Computed values

a shorted capacitor of tetragonal (P4mm) BaTiO3 (001) between Pt(001) electrodes, 17 cation planes thick, ending in TiO2, fcc Pt strained to fit the film, abrupt single-domain model, with Al in place of all the outermost cations at its top interface, polarized toward the top interface, planes counted from the interface that the polarization points away from by r²SCAN+rVV10 (remark: not checked against measurements) -> DOS at the Fermi level in cation layer 7 0.00072 per eV per cation, DOS at the Fermi level in cation layer 8 2.8e-05 per eV per cation, DOS at the Fermi level in cation layer 9 0.0034 per eV per cation, DOS at the Fermi level in cation layer 10 0.00015 per eV per cation, DOS at the Fermi level in cation layer 11 0.019 per eV per cation, DOS at the Fermi level in cation layer 12 0.00057 per eV per cation
W/o-Hf0.5Zr0.5O2/W stack in short circuit ((001)-oriented Pca2_1 film, (110)-oriented metal), 8 cation planes thick, ordered alloy, bcc W strained to fit the film, abrupt single-domain model, polarization counted from cubic fluorite, with Mo in place of the metal of the electrode's first plane at its top interface, polarized away from the top interface, planes counted from the interface that the polarization points away from by r²SCAN+rVV10 (remark: not checked against measurements) -> DOS at the Fermi level in cation layer 7 0.0084 per eV per cation, DOS at the Fermi level in cation layer 8 0.21 per eV per cation
a shorted capacitor of polar (Pca21) Hf0.5Zr0.5O2 (001) between Si-ended CoSi2(001) electrodes, 8 cation planes thick, ordered alloy, fluorite-type CoSi2 strained to fit the film, abrupt single-domain model, polarization counted from cubic fluorite, with 1/2 H added for each outermost cation at its top interface, polarized toward the top interface, planes counted from the interface that the polarization points away from by r²SCAN+rVV10 (remark: not checked against measurements; the electrode is strained by up to 5.1%) -> DOS at the Fermi level in cation layer 7 0.0067 per eV per cation, DOS at the Fermi level in cation layer 8 0.093 per eV per cation
Zr/o-HfO2/Zr stack in short circuit ((001)-oriented Pca2_1 film, (0001)-oriented metal), 8 cation planes thick, hcp Zr strained to fit the film, abrupt single-domain model, polarization counted from cubic fluorite, planes counted from the interface that the polarization points away from by r²SCAN+rVV10 (remark: not checked against measurements; the electrode is strained by up to 7.1%; an electrode reconstructed) -> DOS at the Fermi level in cation layer 7 0.026 per eV per cation, DOS at the Fermi level in cation layer 8 0.24 per eV per cation
orthorhombic (Pca2_1) ZrO2(001) ferroelectric capacitor with Zr-terminated ZrB2(0001) electrodes at zero bias, abrupt single-domain model, 8 cation planes across the film, AlB2-type ZrB2 lattice-matched to the film by strain, polarization (cubic fluorite reference) pointing toward higher plane numbers by r²SCAN+rVV10 (remark: not checked against measurements; the film became distorted at an interface) -> DOS at the Fermi level in cation layer 7 0.035 per eV per cation, DOS at the Fermi level in cation layer 8 0.16 per eV per cation
Mo(110)/w-Al0.67Sc0.33N(0001)/Mo(110) capacitor in short circuit, 8 cation planes thick, ordered alloy with zigzag chains of the rarer cation, bcc Mo strained to fit the film, abrupt single-domain model, with Ru in place of the metal of the electrode's first plane at its top interface, polarized toward the top interface, planes counted from the interface that the polarization points away from by r²SCAN+rVV10 (remark: not checked against measurements; an electrode reconstructed) -> DOS at the Fermi level in cation layer 7 0.0094 per eV per cation, DOS at the Fermi level in cation layer 8 0.041 per eV per cation
hexagonal wurtzite AlN(0001) slab between the Ni-terminated (001) surfaces of two NiSi2 electrodes shorted together, 8 cation planes thick, fluorite-type NiSi2 strained to fit the film, abrupt single-domain model, polarized from bottom to top, with one N vacancy in the outermost layer at the top interface, one per 75 Å², neutral cell, planes counted from the interface that the polarization points away from by r²SCAN+rVV10 (remark: not checked against measurements; an electrode reconstructed) -> DOS at the Fermi level in cation layer 7 0.0041 per eV per cation, DOS at the Fermi level in cation layer 8 0.018 per eV per cation
a shorted capacitor of polar (Pca21) HfO2 (001) between Ti-ended TiN(111) electrodes, 8 cation planes thick, rock-salt TiN strained to fit the film, abrupt single-domain model, polarization counted from cubic fluorite, with 1 O added for each outermost cation at its top interface, polarized away from the top interface, planes counted from the interface that the polarization points away from by r²SCAN+rVV10 (remark: not checked against measurements) -> DOS at the Fermi level in cation layer 7 0.018 per eV per cation, DOS at the Fermi level in cation layer 8 0.32 per eV per cation